Simulation summary

Task: estimate the r2SCAN on r2SCAN+rVV10 geometries result for a surface Hf atom (bonded to 5 F and 3 O; 2.1 Å below the adsorbate-free surface's top heavy atom) beside reacted HfI4 (split into HfI3 (on F) and I (on Hf)) on fluorinated m-HfO₂(1̄11) at a coverage of 18.3 F atoms nm⁻² (at a coverage of 0.76/nm²) (remark: the surface is metastable, as it has a lower form; other products may be lower).
Answer: initial-state Bader charge of Hf (no core hole) 2.71 e and final-state partial charge on Hf from Bader analysis, including the charge of the core hole 2.91 e

Task: estimate the r2SCAN on r2SCAN+rVV10 geometries result for a Hf atom (in ClH2HfO2; bonded to 2 O and Cl, and to 2 O of the surface) of the adsorbed product of the step O-HfCl2(OH)* + H2O → O-HfCl(OH)2* + HCl (earlier: HfCl4 binds at O-H and loses Cl as HCl, then H2O replaces the grafted group's Cl with OH, releasing HCl) on SiO₂(101) (α-cristobalite, single SiOH: 4.9 nm⁻²) (at a coverage of 0.61/nm²) (remark: the product may have lower forms).
Answer: initial-state Bader charge of Hf (no core hole) 2.58 e, final-state partial charge on Hf from Bader analysis, including the charge of the core hole 2.74 e and adsorbate Bader electron gain in the core-hole state (overstates charge transfer) 0.31

Q: What does r2SCAN give for a vacancy of O next to a vacancy of O in HfZrO4 [Pc] (polar orthorhombic phase, Hf and Zr in alternate (001) planes, charge +2, on the O site with 2 Hf at 2.04 to 2.13 Å and 1 Zr at 2.17 Å and the O site with 2 Hf at 2.12 to 2.24 Å and 2 Zr at 2.15 to 2.26 Å) (remark: the vacancy's electrons may be shared out unevenly)?
A: The net Bader charge of one hafnium atom located 1.3 Å from the centre of the defect is 2.22 e, the net Bader charge of one oxygen atom located 1.7 Å from the centre of the defect is -1.37 e, the net Bader charge of one oxygen atom located 1.8 Å from the centre of the defect is -1.37 e, the net Bader charge of one oxygen atom located 2.7 Å from the centre of the defect is -1.32 e, the net Bader charge of one oxygen atom located 2.9 Å from the centre of the defect is -1.34 e and the net Bader charge of one zirconium atom located 2.9 Å from the centre of the defect is 2.55 e.